## chalcopyrite CuBS2, temperature: 300, mass of: Cu, mass: 107.9
Boltzmann equation in PET-MAD, on a structure that the potential relaxed and DFT didn't, with Cu's mass set to 107.9 results
off-diagonal share of the phonon thermal conductivity at 300 K (BTE, machine-learned force field, mass of one atomic species changed): 2.56 %
MLP-BTE ratio of four-phonon to total scattering for heat-conducting modes at T = 300 K, with the mass of one atomic species altered: 11.4 %
mean free path Λ50 at which the normalized cumulative κ_lat reaches 0.5 (BTE with an ML potential, one element's mass modified, T = 300 K): 164.3 nm
lattice thermal conductivity along the a axis at 300 K from the Boltzmann transport equation using a machine learning interatomic potential, with the mass of one element altered: 9.70 W m-1 K-1
κph,b (300 K, BTE with an ML potential, modified mass for one atomic species): 9.70 W m-1 K-1
lattice thermal conductivity along the c axis at 300 K (BTE, machine-learning potential) with the atomic mass of one element changed: 11.50 W m-1 K-1